At the r2SCAN level, SbO2F in Cc, #9 shows an electron mass (at 25° from the normal to the ab plane) of 0.41 m_e, an electron mass (along b) of 0.51 m_e and an electron mass (at 4° from [10−1]) of 0.57 m_e.
At the r2SCAN level, Ba2NiSi3 in Fmmm, #69 shows a colour CIELAB (L*) of 63, a colour CIELAB (a*) of 3, a colour CIELAB (b*) of -8 and a colour CIELAB (C*) of 9.
At the r2SCAN level, MnRuIrSi in F-43m, #216 shows an electrons per atom (filled shells, Mn 3d) of 5.6, a band centre from the Fermi level (filled shells, Mn 3d) of -3.03 eV, an electrons per atom (filled shells, Ru 4d) of 7.6, a band centre from the Fermi level (filled shells, Ru 4d) of -3.00 eV, an electrons per atom (filled shells, Ir 5d) of 8.1 and a band centre from the Fermi level (filled shells, Ir 5d) of -3.86 eV.
According to r2SCAN, ScCrRu2C in P4/mmm, #123 has a formation energy of -0.3 eV per atom.
According to r2SCAN+rVV10, RbAgSn2Br6 in R3, #146 has a nearest neighbours (Sn–Br) of 2.76 Å, a nearest neighbours (Ag–Br) of 2.88 Å and a nearest neighbours (Rb–Br) of 3.36 Å.
At the r2SCAN+U level, BaFeCr2O8 in C2/m, #12 shows a field gradient Vzz (Cr) of 2.05 ×10²¹ V/m², a field gradient's asymmetry (Cr) of 0.03, a quadrupole coupling size (Cr) of 7.43 MHz and a highest NQR line (Cr) of 3.71 MHz.
At the r2SCAN level, Y2Ge2O7 in P-1 shows a mean Bader basin volume (Y) of 12.4 Å³, a mean Bader basin volume (Ge) of 7.7 Å³ and a mean Bader basin volume (O) of 14.3 Å³.
At the r2SCAN level, Ca3Mg2Pt3 in P63/mcm shows a states at the Fermi level per eV per atom of its element (Ca 3d) of 0.24 and a states at the Fermi level per eV per atom of its element (Pt 5d) of 0.12.
According to r2SCAN, Ca3In4Ge2 in P-62m, #189 has a formation energy of -0.5 eV per atom.
At the r2SCAN level, La2Rh4Sn3Bi in P-4m2 shows a width of hyperbolic range of 0.00 eV and a mean interband ε2 from 800 to 2500 nm of 36.
According to r2SCAN, La21Fe8Sn7C12 in Fm-3m, #225 has a field gradient Vzz (Fe) of 4.26 ×10²¹ V/m², a field gradient's asymmetry (Fe) of 0.03, a field gradient Vzz (C) of 1.07 ×10²¹ V/m² and a field gradient's asymmetry (C) of 0.67.
At the r2SCAN level, AgSnVO5 in C2/c, #15 shows an electrons per atom (filled shells, V 3d) of 2.9, a band centre from the valence band top (filled shells, V 3d) of -4.43 eV, an electrons per atom (filled shells, O 2p) of 4.9 and a band centre from the valence band top (filled shells, O 2p) of -3.36 eV.
At the r2SCAN level, Ba2Pt6InGe in C2/m, #12 shows an electrons per atom (filled shells, Ba 5p) of 6.0, a band centre from the Fermi level (filled shells, Ba 5p) of -13.25 eV, an electrons per atom (filled shells, Pt 5d) of 9.2, a band centre from the Fermi level (filled shells, Pt 5d) of -2.93 eV, an electrons per atom (filled shells, In 5s) of 1.3 and a band centre from the Fermi level (filled shells, In 5s) of -6.30 eV.
According to r2SCAN+rVV10, Ag4Te3 in Fd-3m, #227 has a mean Bader charge (Ag) of 0.16 e and a mean Bader charge (Te) of -0.22 e.
At the r2SCAN+U level, Mg3FeO4 in Fmmm, #69 shows a largest spin moment within a sphere of 3.43 μB.
At the r2SCAN level, Zr4CN3 in Pm-3m, #221 shows an electrons per atom (filled shells, Zr 4d) of 2.5, a band centre from the Fermi level (filled shells, Zr 4d) of -4.20 eV, an electrons per atom (filled shells, C 2p) of 3.3, a band centre from the Fermi level (filled shells, C 2p) of -3.70 eV, an electrons per atom (filled shells, N 2p) of 4.2 and a band centre from the Fermi level (filled shells, N 2p) of -5.14 eV.
According to r2SCAN+rVV10, Rb3OsCl8 in P63mc has a sizes of spin moments (with spin-orbit coupling, Os) of 1.51 μB and a net spin moment (with spin-orbit coupling) of 2.90 μB per formula unit.
At the r2SCAN+U level, Ag3Ni2F7 in I4/mmm, #139 shows a nearest neighbours (Ni–F) of 1.97 Å and a nearest neighbours (Ag–F) of 2.28 Å.
At the r2SCAN+rVV10 level, antiperovskite La3InN shows an electrons per atom (filled shells, In 5p) of 2.3, a band centre from the Fermi level (filled shells, In 5p) of -1.13 eV, an electrons per atom (filled shells, N 2p) of 3.9 and a band centre from the Fermi level (filled shells, N 2p) of -3.01 eV.
According to r2SCAN, CaPtSi in P2_13, #198 has a shear modulus of 23.2 GPa, a Young's modulus of 64.3 GPa, a Poisson ratio of 0.38, a density of 6.85 g/cm³, a hydrostatic bulk modulus of 91.8 GPa and a universal anisotropy index of 1.3.
According to r2SCAN, BaSrGa3 in Cmcm has an elastic constant (C11) of 52.5 GPa, an elastic constant (C12) of 25.3 GPa, an elastic constant (C13) of 15.9 GPa, an elastic constant (C22) of 35.5 GPa, an elastic constant (C23) of 12.1 GPa and an elastic constant (C33) of 80.3 GPa.
At the r2SCAN level, Sc2O(TeO3)2 in C2/c, #15 shows an electrons per atom (filled shells, O 2p) of 5.0 and a band centre from the valence band top (filled shells, O 2p) of -2.61 eV.
According to HSE06, Sc2Co2Si in C2/c, #15 has a calculated band gap of 0.0 eV.
At the r2SCAN level, YRh4P2 in P4_2/mnm, #136 shows an electrons per atom (filled shells, Y 4d) of 2.1, a band centre from the Fermi level (filled shells, Y 4d) of -3.30 eV, an electrons per atom (filled shells, Rh 4d) of 8.2, a band centre from the Fermi level (filled shells, Rh 4d) of -2.99 eV, an electrons per atom (filled shells, P 3p) of 3.4 and a band centre from the Fermi level (filled shells, P 3p) of -5.34 eV.